Calculated properties

At the r²SCAN on r²SCAN+rVV10 geometries level, the adsorbed product of the step O-SiH2(NEt2)* + O3 → O-SiH(NEt2)(OOOH)* (earlier: SiH2(NEt2)2 binds at O-H and loses NEt2 as HNEt2) on α-cristobalite SiO2(101) surface with 4.9 single silanol groups per nm² (surface coverage 0.61 nm⁻²) (remark: the product may have lower forms) shows a vacuum-level shift upon adsorption (vs. the adsorbate-free surface) of -0.45 eV.
At the r²SCAN on r²SCAN+rVV10 geometries level, reacted ZrCp(NMe2)3 (turned into C11H24N3Zr (with H from the slab, on Hf and O)) on hydroxylated m-HfO2(001) slab with 7.6 bridge-bonded OH per nm² of surface (surface coverage 0.95 nm⁻²) (remark: other products may be lower) shows a vacuum-level shift upon adsorption (vs. the adsorbate-free surface) of -0.77 eV.
At the r²SCAN on r²SCAN+rVV10 geometries level, intact adsorbed SiMe3(NEt2) on amorphous Al2O3 with 7.2 OH per nm² (coverage 0.90 per nm²) (remark: one small patch, and a learned potential made the glass; the surface is metastable, as it has a lower form) shows a vacuum-level shift upon adsorption (vs. the adsorbate-free surface) of -0.40 eV.
According to r²SCAN on r²SCAN+rVV10 geometries, intact adsorbed H2S on clean (-111)-oriented monoclinic ZrO2 surface (surface coverage 0.75 nm⁻²) (remark: at best metastable, as a reacted form is lower) has a vacuum-level shift upon adsorption (vs. the adsorbate-free surface) of -0.11 eV.